First-principles data

## Mo(110) covered by half a monolayer of O in 3-fold hollow sites with (2×1) periodicity, band of the symmetric Mo-N stretch of NH2 bonded to two Mo (one mode per cell) at the reacting site after the step NH3 → NH2* + H* (NH3 dissociates at a bond to H), slab model with a cell area of 1.1 nm²
rev-vdW-DF2 results
remark: such values missed their lab check in r2SCAN+rVV10; the product may have lower forms
harmonic wavenumber: 509 cm-1

## α-cristobalite SiO2(101) slab bearing 4.9 single silanols (≡Si-OH) per square nanometer of surface, band of the skeletal bend at C bonded to three C and Hf (mixed with the C-C stretch of CH3 bonded to C; the higher in wavenumber of 2 such; 2 modes per cell) at the reacting site after the step O-H* + Hf(MeCp)2Me(OMe) → O-Hf(MeCp)Me(OMe)* + MeCpH, slab model with a cell area of 1.6 nm²
rev-vdW-DF2 results
remark: such values missed their lab check in r2SCAN+rVV10; the product may have lower forms
harmonic wavenumber (intensity-weighted mean): 621 cm-1

## wurtzite gallium(III) nitride in P63mc, N–B complex (N_{i}–B_{Ga}), charge +1, Cs symmetry, local vibrational mode: the 3rd highest of 8
RPBE at r²SCAN's lattice results
harmonic wavenumber: 800 cm-1

## β-Si3N4(0001) covered with NH2 (6.0 nm⁻²) and NH (6.0 nm⁻²), band of the antisymmetric C-H stretch of CH3 bonded to C (2 modes per cell) at the reacting site after the step N-Hf(NH2)(NEtMe)2* + NH3 → N-Hf(NH2)2(NEtMe)* + HNEtMe (earlier: Hf(NEtMe)4 binds at N-H and loses NEtMe as HNEtMe, then NH3 replaces the grafted group's NEtMe with NH2, releasing HNEtMe), slab model with a cell area of 1.5 nm²
r²SCAN+rVV10 results
remark: such values missed their lab check in r2SCAN+rVV10; the product may have lower forms
harmonic wavenumber (intensity-weighted mean): 3090 cm-1
anharmonic wavenumber (Morse estimate): 2963 cm-1
harmonic wavenumber with D in place of H: 2288 cm-1

## pristine Ru(0001) slab, gain peak (mostly the symmetric C-H stretch of CH3 bonded to C) in the infrared difference spectrum (after less before, reacting groups only, field normal to the surface, 20 cm-1 line width) of the step ZnEt* → Zn* + Et* (earlier: ZnEt2 dissociates at its bond to Et), slab model with a cell area of 1.0 nm²
r²SCAN+rVV10 results
remark: such values missed their lab check in r2SCAN+rVV10; the product may have lower forms
harmonic wavenumber: 2984 cm-1

## zinc-blende gallium(III) phosphide, H–O complex (H_{i}–O_{P}), charge +2, Cs symmetry, local vibrational mode: the 2nd highest of 4, a bend or wag of H across its bond to O
r²SCAN results
harmonic wavenumber: 989 cm-1
harmonic wavenumber (64-site cell, one k-point): 999 cm-1
harmonic wavenumber (D in place of the defect's H): 716 cm-1
harmonic wavenumber (¹⁸O in place of ¹⁶O at the defect's O): 987 cm-1

## hydroxylated monoclinic HfO2(-111) slab carrying 2.3 bridging and 2.3 terminal OH groups per square nanometer, band of the O-H stretch of hydrogen-bonded OH bonded to two Hf (2 modes per cell) at the reacting site before the step O-H* + MoF6 → O-MoF5* + HF, slab model with a cell area of 1.3 nm²
rev-vdW-DF2 results
remark: such values missed their lab check in r2SCAN+rVV10; other bonds also changed, which the equation doesn't show
harmonic wavenumber (intensity-weighted mean): 2947 cm-1

## amorphous InGaZnO4 with 6.9 OH per nm², band of the skeletal bend at SiH2 bonded to N and O (mixed with the skeletal bend at N bonded to two C and Si; N-Si stretch of SiH2 bonded to N and O; one mode per cell) at the reacting site before the step O-H* + O-SiH2(NEt2)* → (O)2SiH2* + HNEt2 (earlier: SiH2(NEt2)2 binds at O-H and loses NEt2 as HNEt2), 1.2 nm² cell
r²SCAN+rVV10 results
remark: such values missed their lab check in r2SCAN+rVV10; one small patch, and a learned potential made the glass
harmonic wavenumber: 415 cm-1
harmonic wavenumber with D in place of H: 370 cm-1

## OH/H-terminated Si(100)-(2×1) (one of each per dimer, all OH on the same side of the dimer row), band of the Si-H stretch of SiH bonded to three Si (2 modes per cell) at the reacting site after the step O-H* + O-MoO2Cl* → (O)2MoO2* + HCl (earlier: MoO2Cl2 binds at O-H and loses Cl as HCl), slab model with a cell area of 1.2 nm²
rev-vdW-DF2 results
remark: the product may have lower forms
harmonic wavenumber (intensity-weighted mean): 2103 cm-1

## α-Al2O3 in R-3c, C on Al's site next to Si on Al's site, charge -1, C1 symmetry, local vibrational mode: the 3rd highest of 5
PBEsol at r²SCAN's lattice results
remark: its lab check passed, but had no case like this
harmonic wavenumber: 990 cm-1

## beta-gallia in C2/m, Zn–Si complex (Zn_{Ga}–Si_{Ga}), charge +1, at a 4-fold site of Ga, C1 symmetry, local vibrational mode: the 2nd highest of 4, mainly a stretch of O-Si
PBEsol at r²SCAN's lattice results
remark: its lab check passed, but had no case like this
harmonic wavenumber: 846 cm-1